Compound & Symmetry & System & Method & Remark & Result & experiment \\
\hline
intermetallic NbW3 & P4_2/mmc & substitutional Ti impurity at the Nb site (Ti_Nb), 1 out of 8 & HSE12s & - & density of states within about 0.4 eV of the Fermi level 0.556 states/eV per atom & - \\
aluminum(III) oxide (Al2O3) & C2/c & (110) surface, film thickness 9.3 Å & HSE06 hybrid DFT & - & surface energy 1.34 J/m² & Al2O3 (phase not stated): mean surface energy = 0.9 J/m² \\
AsMo2S2 & P2_1/m & - & DFT (PBEsol) & - & density of states within about 0.2 eV of the Fermi level 0.353 states/eV per atom; shear modulus (Hill average) 66.25 GPa; Young's modulus (Hill average) 167.1 GPa; Poisson's ratio (Hill average) 0.261; longitudinal speed of sound in a polycrystal 5.560 km/s; transverse speed of sound in a polycrystal 3.160 km/s & - \\
ilmenite-type zinc metatitanate & - & substitutional Ge impurity at the Zn site (Ge_Zn), 1 out of 8 & HSE12s & doubtful & calculated widest gap near the Fermi level 2.760 eV & undoped ZnTiO3 (R-3): band gap = 3.06 eV \\
Co4PtAl5 & P4/mmm & - & PET-OMat-S (machine-learned potential) & - & formation energy -0.67 eV per atom & - \\
niobium ruthenium silicide NbRu5Si4 & P4/mmm & (110) surface, film thickness 8.2 Å & r2SCAN meta-GGA & - & density of states within about 0.2 eV of the Fermi level 0.448 states/eV per atom & - \\
intermetallic Ba2SrAu6 & P6/mmm & (10-10) surface, film thickness 21.4 Å & DFT (PBEsol) & - & calculated band gap 0.00 eV & - \\
calcium zirconium tantalum nitride Ca4Zr3TaN8 & R-3m & substitutional As impurity at the N site (As_N) (next to 3 Ca and 3 Zr), 1 out of 16 & DFT (PBEsol) & - & density of states within about 0.4 eV of the Fermi level 0.140 states/eV per atom & - \\
calcium zirconium trioxide (CaZrO3) & R-3 & - & r2SCAN meta-GGA & doubtful & hole mass (harmonic mean over directions) 2.512 m_e & - \\
AsGe2La4Ni4P & Imm2 & - & r2SCAN meta-GGA & - & mean distance from P to its 3 nearest neighbours 2.317 Å & - \\
Ti4Mo & I4/m & (110) surface, 10.1 Å film & r²SCAN+D3(BJ)-ATM & - & density of states within about 0.2 eV of the Fermi level 1.366 states/eV per atom & - \\
hafnium zinc silicide Hf2ZnSi & - & film with its surfaces parallel to the (010) planes, thickness: approx. 9 Å, indexing: ordered cell, substitution: Cd for outermost Zn & DFT (PBEsol) & - & density of states within about 0.2 eV of the Fermi level 0.885 states/eV per atom & - \\